With RPBE on r2SCAN+rVV10 geometries, we obtain for a short-circuited RuO2(100)/Hf0.5Zr0.5O2(001)/RuO2(100) capacitor with a polar Pca2_1 film and O-terminated electrodes (8 cation planes thick, ordered alloy, rutile RuO2 strained to fit the film, abrupt single-domain model, polarization counted from cubic fluorite, with 1/2 N added for each outermost cation at its top interface, polarized toward the top interface) (remark: not checked against measurements; sensitive to spin) a normal component of the electric field within the film (negative if directed against the polarisation) of -1.7 MV/cm.
With LDA on r2SCAN+rVV10 geometries, we obtain for an orthorhombic (Pca2_1) Hf0.5Zr0.5O2(111) ferroelectric capacitor with Ru(0001) electrodes at zero bias (6 cation planes thick, ordered alloy, hcp Ru strained to fit the film, abrupt single-domain model, polarization counted from cubic fluorite, with Sn in place of all the outermost cations at its top interface, polarized toward the top interface) (remark: not checked against measurements) a normal component of the electric field within the film (negative if directed against the polarisation) of 2.3 MV/cm.
With LDA on r2SCAN+rVV10 geometries, we obtain for a polar orthorhombic Hf0.5Zr0.5O2(111) thin film (space group Pca2_1) with platinum (111) top and bottom electrodes shorted together (6 cation planes thick, ordered alloy, fcc Pt strained to fit the film, abrupt single-domain model, polarization counted from cubic fluorite, with Nb in place of all the outermost cations and 1/2 O added for each outermost cation at its top interface, polarized toward the top interface) (remark: not checked against measurements; an electrode reconstructed; rough, as the potential in the film isn't linear; the film became distorted at an interface) a normal component of the electric field within the film (negative if directed against the polarisation) of -3.2 MV/cm.
Calculations on a shorted capacitor of polar (Pca21) Hf0.5Zr0.5O2 (001) between Si-ended CoSi2(001) electrodes (8 cation planes thick, ordered alloy, fluorite-type CoSi2 strained to fit the film, abrupt single-domain model, polarization counted from cubic fluorite, with 1/2 O removed for each outermost cation at its top interface, polarized away from the top interface) with PBEsol on r2SCAN+rVV10 geometries (remark: not checked against measurements; the electrode is strained by up to 5.1%) yield a normal component of the electric field within the film (negative if directed against the polarisation) of -0.7 MV/cm.
Calculations on a shorted MIM structure with nickel-terminated NiAl(001) plates and a (001)-oriented P4mm PbZr0.5Ti0.5O3 insulator (16 cation planes thick, ending in (Zr,Ti)O2 below and PbO above, ordered alloy, CsCl-type NiAl strained to fit the film, abrupt single-domain model, polarized toward the top interface) with LDA on r2SCAN+rVV10 geometries (remark: not checked against measurements) yield a normal component of the electric field within the film (negative if directed against the polarisation) of -2.0 MV/cm.
Calculations on a short-circuited capacitor of tetragonal P4mm PbZr0.5Ti0.5O3(001) with TiN(001) electrodes (17 cation planes thick, ending in PbO, ordered alloy, rock-salt TiN strained to fit the film, abrupt single-domain model) with PBEsol on r2SCAN+rVV10 geometries (remark: not checked against measurements; the electrode is strained by up to 5.5%; sensitive to spin; a band edge is near the Fermi level in r2SCAN+rVV10, so carriers may spill into the film) yield a normal component of the electric field within the film (negative if directed against the polarisation) of 1.3 MV/cm.
With r2SCAN+rVV10, we obtain for a polar orthorhombic Hf0.5Zr0.5O2(111) thin film (space group Pca2_1) with rhodium (111) top and bottom electrodes shorted together (6 cation planes thick, ordered alloy, fcc Rh strained to fit the film, abrupt single-domain model, polarization counted from cubic fluorite, with 1/2 O added and 1/2 H added for each outermost cation at its top interface, polarized toward the top interface) (remark: not checked against measurements) a normal component of the electric field within the film (negative if directed against the polarisation) of 2.7 MV/cm.
With PBEsol on r2SCAN+rVV10 geometries, we obtain for a short-circuited TiC(111)/Hf0.5Zr0.5O2(001)/TiC(111) capacitor with a polar Pca2_1 film and Ti-terminated electrodes (NaCl-type TiC strained onto a cation-ordered film of 8 cation planes, sharp-interface monodomain model, polarization relative to the cubic CaF₂-type structure) (remark: not checked against measurements; the film became distorted at an interface) a normal component of the electric field within the film (negative if directed against the polarisation) of -2.4 MV/cm.
With LDA on r2SCAN+rVV10 geometries, we obtain for a short-circuited IrAl(001)/Zn0.67Mg0.33O(0001)/IrAl(001) capacitor with a wurtzite film and Al-terminated electrodes (film of 8 cation planes, ordered alloy, rarer cation arranged in zigzag chains, IrAl in the CsCl structure strained in-plane to the film, one polarization domain) (remark: not checked against measurements; the electrode is strained by up to 6.2%; an interface reacted; a band edge is near the Fermi level in r2SCAN+rVV10, so carriers may spill into the film) a normal component of the electric field within the film (negative if directed against the polarisation) of 3.2 MV/cm.
Calculations on a wurtzite AlN(0001) thin-film capacitor with its top and bottom Pt(111) electrodes shorted together (8 cation planes thick, fcc Pt strained to fit the film, single domain, with 1/3 O added for each outermost cation at its top interface, polarized away from the top interface) with TASK on r2SCAN+rVV10 geometries (remark: not checked against measurements; an electrode reconstructed; an interface reacted) yield a normal component of the electric field within the film (negative if directed against the polarisation) of 0.9 MV/cm.
Calculations on a shorted capacitor of polar (Pca21) ZrO2 (001) between N-ended MoN(0001) electrodes (8 cation planes thick, NiAs-type MoN strained to fit the film, abrupt single-domain model, polarization counted from cubic fluorite) with PBEsol in Quantum ESPRESSO on r2SCAN+rVV10 geometries (remark: not checked against measurements; the electrode is strained by up to 7.6%; an electrode reconstructed) yield a normal component of the electric field within the film (negative if directed against the polarisation) of 9.8 MV/cm.
With r2SCAN+rVV10, we obtain for a shorted capacitor of wurtzite AlN (0001) between Nb(111) electrodes (8 cation planes thick, bcc Nb strained to fit the film, abrupt single-domain model) (remark: not checked against measurements; an electrode reconstructed) a normal component of the electric field within the film (negative if directed against the polarisation) of 1.2 MV/cm.
With LDA on r2SCAN+rVV10 geometries, we obtain for an orthorhombic (Pca2_1) ZrO2(001) ferroelectric capacitor with W(110) electrodes at zero bias (8 cation planes thick, bcc W strained to fit the film, abrupt single-domain model, polarization counted from cubic fluorite, with 1/2 O removed for each outermost cation at its top interface, polarized toward the top interface) (remark: not checked against measurements) a normal component of the electric field within the film (negative if directed against the polarisation) of -1.0 MV/cm.
With PBEsol on r2SCAN+rVV10 geometries, we obtain for an orthorhombic (Pca2_1) Hf0.5Zr0.5O2(001) ferroelectric capacitor with W(110) electrodes at zero bias (8 cation planes thick, ordered alloy, bcc W strained to fit the film, single domain, polarization counted from cubic fluorite, with Ge in place of all the outermost cations at its top interface, polarized away from the top interface) (remark: not checked against measurements; an interface reacted) a normal component of the electric field within the film (negative if directed against the polarisation) of -3.6 MV/cm.
Calculations on a short-circuited TiN(111)/ZrO2(001)/TiN(111) capacitor with a polar Pca2_1 film and Ti-terminated electrodes (8 cation planes thick, rock-salt TiN strained to fit the film, abrupt single-domain model, polarization counted from cubic fluorite, with 1/2 F added for each outermost cation at its top interface, polarized away from the top interface) with LDA on r2SCAN+rVV10 geometries (remark: not checked against measurements; a band edge is near the Fermi level in r2SCAN+rVV10, so carriers may spill into the film) yield a normal component of the electric field within the film (negative if directed against the polarisation) of -2.0 MV/cm.
Calculations on a shorted MIM structure with cobalt-terminated CoAl(001) plates and a (001)-oriented P4mm KNbO3 insulator (film of 16 cation layers, bottom termination NbO2, top termination KO, CsCl-structure CoAl electrodes matched to the film lattice, ideal abrupt interfaces, single-domain, P directed away from the bottom interface) with RPBE on r2SCAN+rVV10 geometries (remark: not checked against measurements; carriers spilled into the film in r2SCAN+rVV10, so barriers and fields reflect a pinned band edge, not the interface) yield a normal component of the electric field within the film (negative if directed against the polarisation) of -1.8 MV/cm.